tantalum [Im3̄m], one carbon atom captured by a single vacancy, C coordinated by 6 Ta, vacancy formation energy included, C referenced to diamond / DFT-r2SCAN (remark: not checked against measurements) / energy of solution ΔE_sol (ZPE not included) 1.38 eV
α-quartz silica [P3₂21], pair made of a carbon-on-silicon substitution and an oxygen self-interstitial, charge 0, atom: Si with 4 O at 1.61 to 1.66 Å, 2.7 Å from the defect / DFT-r2SCAN / ground-state q_Bader(Si) 3.23 e / Bader charge difference Δq of Si (defective minus pristine crystal) 0.00 e
dissociative electron attachment to gas-phase IrCl₃Br yielding Cl⁻ and IrCl₂Br / CCSD(T)//ωB97X-D3(BJ) (remark: not checked against measurements; a ground state's spin is unsure) / thermochemical onset at 0 K -1.42 eV
the reaction HCOOH* → CHOH* + O* on Mo(110) precovered with 2.3 (Cp) per nm², 1.75 nm² cell / harmonic transition-state theory on RPBE//rev-vdW-DF2 (remark: the barrier may be too high, as the path starts above the reactants' lowest state; any barrier to entering the layer is left out) / log10 γ (reaction probability per gas-phase collision with the surface, no blocking by the layer, 300 °C) -4.9
gaseous MoCpCl, name: chloro(cyclopentadienyl)molybdenum / ωB97M-V without VV10//ωB97X-D3(BJ) (remark: not checked against measurements) / electronic contribution to the mean static polarizability 15.3 Å³
wurtzite AlN co-doped with Zn (16.7% of cation sites) and Zr (16.7% of cation sites), (0001) epitaxial film, -2% biaxial strain, alloy modeled by one Al₃₂Zn₈Zr₈N₄₈ SQS / DFT-r2SCAN (remark: not checked against measurements) / longitudinal wave velocity along the c axis at constant electric displacement 8.78 km/s
amorphous In-Ga-Zn oxide (In:Ga:Zn = 2:1:1), O atom (bonded to 2 Ga and 2 Zn; 2.82 Å from the defect) at an O vacancy holding one H (charge +1; as H on metal; the missing O was bonded to 1 In and 2 Ga; nearest metals In at 1.9 Å, Ga at 2.4 Å, Ga at 2.7 Å, Zn at 3.2 Å and Zn at 3.3 Å) / DFT-r2SCAN (remark: not checked against measurements; a learned potential made the glass; without the cell's charged background, about 0.2 eV higher per unit of positive charge; with the core hole its sign may differ) / initial-state contribution to the O 1s binding energy shift from the average over O atoms in the defect-free film 0.68 eV / O 1s BE shift (initial state only, same atom, defective minus pristine) 0.19 eV
the gas-phase silylation TiF4 + SiH2Cl2 → Ti(SiHCl2)F3 + HF / ωB97X-D3(BJ) / length of the new titanium–silicon bond in the first reaction product 2.54 Å / first-product Mayer bond order for the newly created Ti–Si bond 0.92 / Hirshfeld partial charge on the Ti atom of the first product 0.64 e / H-F distance (new bond, second product) 0.93 Å / Mayer bond order of the second product's new hydrogen–fluorine bond 0.97
ruthenium aluminide [Pm3̄m], (4 3 1̄) face, non-reconstructed, misoriented from the (110) plane / DFT-PBEsol (remark: not checked against measurements) / surface energy σ 2.7 J/m2
threefold-coordinated (sp²) amorphous BN, reaction B-N + H2 → B-H + H-N of one molecule with one B-N bond, lowest obtained in a survey of bonds of the same type / rev-vdW-DF2 on r²SCAN+rVV10 geometries (remark: barely checked against measurements; the glass is a bond-switching model; probably about 0.2 eV too low, to judge by coupled cluster on molecules; the H passes by way of another atom) / reaction barrier measured from the free molecule and the empty glass 0.18 eV
substitutional nitrogen impurity (N_O) in an amorphous oxide of In and Zn in the atomic ratio 1:3, on a fourfold-coordinated O site with Zn (1.99, 2.02 Å) and In (2.13, 2.30 Å) neighbors in the defect-free host / DFT-HSE06 (remark: a learned potential made the glass; not checked against measurements, and a related check on crystals missed; the RPA puts such levels lower in energy; one site in one model) / transition level (1+/1-) below Ec 1.15 eV
N_O in a-In₂O₃, O site, originally CN = 3 with r(O–In) = 2.09, 2.14, 2.17 Å, EC − EF = 0, w.r.t. ½N₂ and ½O₂ / DFT-HSE06 (remark: a learned potential made the glass; not checked against measurements, and a related check on crystals missed; one site in one model) / E_f (q = +1) 4.10 eV / E_f (q = -1) 4.39 eV
amorphous ternary oxide containing indium and gallium in a mole ratio of 3 to 1, O atom (bonded to 4 In; 3.06 Å from the defect) at interstitial H (charge -1; as a hydroxyl; nearest metals In at 2.6 Å, In at 2.6 Å, In at 2.6 Å, In at 2.8 Å and In at 3.1 Å) / HSE06 on r²SCAN geometries (remark: such values missed their lab check; a learned potential made the glass; it may ionize in a larger cell; metals trap two of the electrons, and in HSE06 such forms are almost never as stable as charge +1; includes a lasting rearrangement of the glass) / ¹⁷O quadrupole coupling constant (C_Q) -2.00 MHz
gas-phase dissociation Ga(allyl)3 → Ga(allyl)2 + allyl / PBE0-D3(BJ)//ωB97X-D3(BJ) (remark: not checked against measurements) / energy required to break the bond at T = 0 K 2.29 eV
CH₃CH(C)NCHCNC(CH₂)CH₂* + O* → CH₃CH(C)NCHCNC(CH)CH₂* + OH* on Ni(111) / r²SCAN+rVV10//rev-vdW-DF2 (remark: not checked against measurements) / ΔrE for separately adsorbed species 0.65 eV
aqueous cleavage of the P-O bond of [P(O)(OH)2-OP(O)2(OH)]⁻ by water, in neat water with 3 additional explicit waters, direct route without adduct formation / LC-ωPBE-D3(BJ)/SMD//B3LYP-D4 (remark: this method missed its lab check) / effective activation Gibbs energy at 25 °C (maximum rise above the lowest preceding minimum, reactants included) 128.5 kJ/mol / log10(k_Eyring/s⁻¹) per bond at 25 °C in pure water -9.7